NbWS₂Te₂, sheet by DFT (PBEsol) -> vacuum work function 5.56 eV
NaCd₃ (space group Fm-3m) by r²SCAN+D4 -> volume 21.7 Å3/atom
AlBN₂ (space group P3m1), (11-20) facet, 8.6 Å thick film by TPSS -> calculated band gap 2.92 eV
MgAl₂ (space group P-3m1), (0001) facet, 21.5 Å thick film by DFT (PBEsol) -> E_surf 1.06 J m⁻²
TaC (space group I4/mmm), boron-for-carbon substitution, biaxial ε∥ = -1.6% on (001), doping level 1/16 by WC -> electronic density of states near the Fermi level (within about 0.4 eV) 0.317 states/eV per atom
YAuH₂O₄ (space group Pm) by DFT (PBE) -> mass per unit volume 6.559 g/cm³, average distance from each atom to its closest neighbor 1.453 Å, unit-cell parameter a 4.671 Å, cell length b 3.677 Å, unit-cell parameter c 5.201 Å, interaxial angle β in the conventional cell 94.26 deg
chalcopyrite LiInSe₂, neutral selenium antisite on the lithium site, 32 atoms/cell by DFT (PBEsol) -> mean radial displacement of the defect's first coordination shell (positive outward) 0.133 Å, maximum displacement of a host atom from its unrelaxed position 0.902 Å
Sr₂HfTiO₆ (space group I4/m), phosphorus-for-oxygen substitution (4-fold site), substituted fraction x = 1/24 by DFT (PBE) -> M_tot per cell 1 Bohr magnetons, maximum atom-resolved spin moment 0.343 Bohr magnetons
TiGeSi (space group C2/c), (001) surface, 4.3 Å film by r2SCAN meta-GGA -> electronic density of states near the Fermi level (within about 0.2 eV) 0.652 states/eV per atom
ScIn₂AlN₄, (010) film, ≈8-Å-thick layer with the outermost N substituted by Sb, indices in the ordered crystal's lattice basis by DFT (PBE) -> IP 5.34 eV
beta-Si₃N₄, (0001) facet, 7.3 Å thick film by DFT (PBE) -> average distance from each atom to its closest neighbor 1.686 Å, slab thickness d between the centres of the outermost atoms 6.411 Å, shortest interatomic distance d_min 1.612 Å
Ge₃C (space group P-4m2) by r2SCAN meta-GGA -> bulk modulus B 105 GPa
GdZnSi (space group P-6m2), (11-20) surface, 8.2 Å film by PET-OMat-S (machine-learned potential) -> E_surf 1.30 J m⁻²
ZnSnO3 (space group C2/m), (001) surface, 15.3 Å film by r2SCAN meta-GGA -> CBM depth below vacuum 5.97 eV
2H-AlP, (10-10) facet, 10.0 Å thick film by DFT (PBE) -> calculated lowest direct band-gap energy E_dir 1.937 eV [expt.: bulk AlP (zincblende, F-43m): smallest direct gap = 3.62 eV (300 K, excitonic gap, photoluminescence)]
SnPtSe4 (space group P2/m) by PBE+D3(BJ) -> average interlayer distance d 5.354 Å
Ni2GeSi (space group Pmm2), (110) surface, 6.8 Å film by DFT (PBEsol) -> vacuum work function 4.80 eV
rock-salt MgS, phosphorus-for-sulfur substitution, substituted fraction x = 1/27 by DFT (PBE) -> M_tot per cell 1 Bohr magnetons, maximum atom-resolved spin moment 0.328 Bohr magnetons
RuIr (space group P-6m2), (11-20) surface, 6.8 Å film by DFT (PBEsol) -> average distance from each atom to its closest neighbor 2.576 Å, slab thickness d between the centres of the outermost atoms 5.150 Å, shortest interatomic distance d_min 2.570 Å
Li2AgP (space group P63/mmc), Zn substituting for Ag, 1 in 6 by DFT (PBEsol) -> electronic density of states near the Fermi level (within about 0.4 eV) 0.102 states/eV per atom
HfPtSe2Te2 (space group Pm), sheet, 1 layer by PBE+D3(BJ) -> formation energy -0.51 eV per atom
B2AsSb (space group R3m), Ge substituting for B (next to 3 As and 1 Sb), 1 in 14 by DFT-LDA -> unit-cell parameter a 3.556 Å, unit-cell parameter c 17.38 Å, avg. dopant–NN distance (4 neighbors) 2.454 Å, change in average atomic volume 3.698 %
Sc₂Nb₂AuAg (space group Cm), (0 1 0) facet, 6.1 Å thick film by DFT (PBE) -> average distance from each atom to its closest neighbor 2.741 Å, slab thickness d between the centres of the outermost atoms 4.626 Å, shortest interatomic distance d_min 2.455 Å
In2AlP2As (space group P3m1), (11-20) surface, 8.3 Å film by HSE06@PBE -> CBM depth below vacuum 3.69 eV
Hg4ZnTe5 (space group I-4m2) by DFT (PBE) -> formation energy -0.21 eV per atom
Ta2NbC2Si (space group I4mm), (110) surface, 4.4 Å film by DFT (PBE) -> average distance from each atom to its closest neighbor 2.164 Å, slab thickness d between the centres of the outermost atoms 3.447 Å, shortest interatomic distance d_min 2.056 Å
beta-Sn3N4 (space group P63/m) by PET-OMat-S (machine-learned potential) -> elastic tensor component C44 20.21 GPa
CoCuAl₂ (space group P4/mmm), cadmium-for-aluminum substitution, substituted fraction x = 1/16 by DFT (PBE) (remark: doubtful: it includes the strain energy of another functional's geometry) -> substitutional energy 1.54 eV
NbSnS₂Se₂ (space group P2/m), sheet, thickness 1 layer by DFT-LDA -> vacuum work function 5.77 eV
GaAlN₂ (space group Pmn2₁), (1 0 0) facet, 7.9 Å thick film by DFT-LDA -> IP 6.02 eV
Al₂AsP (space group P2₁/m) by DFT (PBEsol) -> reciprocal of the direction-averaged inverse hole effective mass 0.280 m_0, G_Hill 38.12 GPa, VRH-averaged elastic modulus E 96.97 GPa, Γ-point frequency of the computational cell's topmost phonon branch 420.2 1/cm, energy of mixing ΔE_mix (reference states: AlP and AlAs, both in space group R-3m) 10.37 meV atom⁻¹, ν (Hill average) 0.272
wurtzite GeC (space group P6₃mc), (10-10) facet, slab thickness 14.1 Å, H-passivated by DFT (PBE) -> CBM depth below vacuum 1.84 eV